V3Ag2 (I4/mmm), Ti_V defect (8-fold site), substituted fraction x = 1/15 by r2SCAN → substitution energy 0.39 eV
Nb2Ni2GeSi (P4mm), Ta_Nb defect (next to 4 Ge, 4 Nb, 4 Ni and 1 Si), substituted fraction x = 1/8 by r2SCAN → substitution energy 0.25 eV
Ba2PdAu3Zn4 (P-4m2), Hg_Au defect (4-fold site), substituted fraction x = 1/12 by PBEsol → substitution energy 0.52 eV
Na5InO4 (Pmmn), S substituting for O (site 1 of 2), 1 in 16 by LDA (remark: doubtful: it includes the strain energy of another functional's geometry) → substitution energy 1.73 eV
ordered CdS0.75Se0.25 (P-4m2), In_Cd defect (next to 2 S and 2 Se), substituted fraction x = 1/16 by HSE06 → substitution energy 1.08 eV
Pt7In (Fm-3m), Ge_In defect, substituted fraction x = 1/4 by vdW-DF-cx (remark: doubtful: it includes the strain energy of another functional's geometry) → substitution energy 0.21 eV
ScIrCoGa (F-43m), Nb_Sc defect, substituted fraction x = 1/8 by r2SCAN → substitution energy 0.00 eV
SrZrPI (R3m), Ca_Sr defect, substituted fraction x = 1/7 by PBEsol → substitution energy -0.04 eV
B2 CoGa (Pm-3m), Be substituting for Co, 1 in 16 by PET-OMat-S (machine-learned potential) → substitution energy 1.21 eV
triclinic BiNbO4, Hf_Nb defect (site 2 of 2), substituted fraction x = 1/4 by PBEsol → substitution energy -0.10 eV
Fe4Co3Pd (I4/mmm), Ru substituting for Co (next to 4 Co and 8 Fe), 1 in 12 by MACE-MPA-0 (machine-learned potential) (remark: doubtful: it relaxed to a cell whose proportions differ from the given one's by over 8%) → substitution energy 0.68 eV
Te2As2S, Sb_Te defect (site 1 of 2) in a sheet, substituted fraction x = 1/12 by TM (remark: doubtful: it includes the strain energy of another functional's geometry) → substitution energy 0.53 eV